| Formula | Symmetry | System | Theory | Remark | Result |
|---|---|---|---|---|---|
| gaseous AsMe2(NEtMe) | - | name: (ethylmethylamino)dimethylarsine | PBE0-D3(BJ)//ωB97X-D3(BJ) | not checked against measurements | IP_vert 7.72 eV; adiabatic IE 7.05 eV |
| Ga2O3 with an amorphous structure | - | Ga atom (bonded to 5 O; 3.27 Å from the defect) at an O vacancy holding two H (charge 0; as two H on metals; the missing O was bonded to 3 Ga; nearest metals Ga at 1.9 Å, Ga at 2.2 Å, Ga at 2.6 Å, Ga at 2.7 Å and Ga at 2.9 Å) | LAK on r²SCAN geometries | such values missed their lab check; a learned potential made the glass | ⁷¹Ga quadrupole coupling C_Q (eQV_zz/h) 11.7 MHz |
| amorphous mixed oxide of indium, gallium and zinc in the atomic proportions 1:1:2 | - | O atom (bonded to 1 Ga and 2 Zn; 2.58 Å from the defect) at an O vacancy holding one H (charge -1; as H on metal; the missing O was bonded to 1 In and 3 Zn; nearest metals Zn at 1.7 Å, In at 1.8 Å, Zn at 2.2 Å, Zn at 2.5 Å and Zn at 3.5 Å) | LAK on r²SCAN geometries | such values missed their lab check; a learned potential made the glass; it may ionize in a larger cell; metals trap two of the electrons, and in HSE06 such forms are almost never as stable as charge +1 | ¹⁷O quadrupole coupling C_Q (eQV_zz/h) 4.47 MHz |
| the reaction Ir(C2H4)2(acac)* → Ir(C2H4)(acac)* + C2H4* on Ir(211) precovered with 2.2 Si per nm² | - | 1.82 nm² cell, acac: acetylacetonate | harmonic transition-state theory on RPBE//rev-vdW-DF2 | only an estimate, as no saddle converged; may be too fast, as any rise to the separated fragments isn't counted | log10 of the reactive sticking coefficient at 300 °C -5.4 |
| Si2H6(ads) → SiH3SiH2(ads) + H(ads) on Si-terminated tetragonal WSi2(112), CH3-precovered at 4.8 nm⁻² | - | 1.24 nm² cell | harmonic transition-state theory on optB88-vdW//rev-vdW-DF2 | the same calculation in rev-vdW-DF2 missed its lab check on clean surfaces' barriers; the layer rearranges into a higher form than its reference, and a lower one may exist | 300 °C reverse rate constant per site at unit coverages, log10(k/s⁻¹) 8.2 |
| amorphous In-Zn oxide (In:Zn = 2:1) | - | O atom (of those within 4 Å) whose 1s level changes most at an O vacancy (charge 0) | LAK ΔSCF on r²SCAN geometries | not checked against measurements; a learned potential made the glass; some sites may ionize in a larger cell; some sites aren't minima in HSE06; some sites include a lasting rearrangement of the glass | mean O 1s core-level binding-energy shift over the 5 sites bonded to 4 In (relative to the O mean in the defect-free film) -0.09 eV |
| RhCl3* → RhCl2* + Cl* on Rh(111) precovered with 9.9 O/nm² | - | 1.01 nm² cell | RPBE//rev-vdW-DF2 | the layer rearranges into a higher form than its reference, and a lower one may exist; the search may have missed a lower arrangement of the layer; the clean surface's value is doubtful | ΔETS relative to the clean surface (gas-phase reference for both) 2.79 eV |
| α-cristobalite SiO2(101) with 4.9 single silanols per nm² | - | reaction Si-O-H* + ZrCl4 → Si-O-ZrCl3* + HCl (next cycle's ligand exchange; following O-H* + SiCl4 → O-SiCl3* + HCl and then O-SiCl3* + H2O → O-SiCl2(OH)* + HCl and then O-SiCl2(OH)* + H2O → O-SiCl(OH)2* + HCl and then O-SiCl(OH)2* + H2O → O-Si(OH)3* + HCl; the grafted Si is bonded to one O of the surface), 1.63 nm² cell | transition-state theory on HSE06-D3(BJ)//r²SCAN+rVV10 with a ωB97M-V cluster correction | r2SCAN+rVV10 missed its lab check on barriers | log10 of the rate constant (s⁻¹) for reaction from the adsorbed state at 100 °C 1.5; log10 of the rate constant (s⁻¹) for reaction from the adsorbed state at 200 °C 4.0; log10 of the rate constant (s⁻¹) for reaction from the adsorbed state at 300 °C 5.6; log10 of the rate constant (s⁻¹) for reaction from the adsorbed state at 400 °C 6.7 |
| heterostructure of monolayer PtSe2 on polar monolayer CuGaP2Se6 | - | √3×√3 on 1×1 cells, rotated by 30°, the polar layer strained to fit, the polar layer's dipole away from PtSe2, which lies on its side without the Cu | optB86b-vdW | not checked against measurements | valence-band offset ΔEv (PtSe2 minus polar layer) 0.332 eV; PtSe2 VBM vs. vacuum below the polar layer -5.287 eV; E_CBM(PtSe2) − E_CBM(polar layer) 0.754 eV; conduction band minimum of PtSe2 relative to the vacuum level below the polar layer -4.024 eV |
| HCl-covered GaAs(110) (0.7 HCl/nm², initially bare) | - | 1.35 nm² cell | r²SCAN+rVV10 | this method missed its lab check on level shifts | highest occupied energy level in the top half of the slab with respect to vacuum -5.41 eV; lowest unoccupied eigenvalue of the upper half of the slab, aligned to the vacuum level -4.26 eV |
| amorphous mixed oxide of indium, gallium and zinc in the atomic proportions 2:3:1 | - | Zn atom (bonded to 4 O; 3.91 Å from the defect) at an O vacancy (charge +2; the missing O was bonded to 2 Ga and 1 Zn; nearest metals Ga at 1.7 Å, Ga at 2.3 Å, Zn at 2.5 Å, Ga at 3.4 Å and Zn at 3.7 Å) | DFT-r2SCAN | not checked against measurements; a learned potential made the glass; includes a lasting rearrangement of the glass; without the cell's charged background, about 0.2 eV higher per unit of positive charge; with the core hole its sign may differ | initial-state zinc 1s core-electron binding energy minus its mean value in the film without defects 0.22 eV; initial-state ΔBE(Zn 1s) vs. the same atom without the defect 0.15 eV |
| W | Pm-3n | Br migration by the interstitial mechanism, under 1 bar of Br2, as if the solution stayed dilute and no compound formed | PBEsol + harmonic transition-state theory on rescaled r²SCAN geometries and vibrations | not checked against measurements; the small cell strains the saddle, raising its energy | log10 permeability in atoms/(m·s) at 100 °C -107.8; log10 permeability in atoms/(m·s) at 400 °C -52.1; log10 permeability in atoms/(m·s) at 800 °C -26.2 |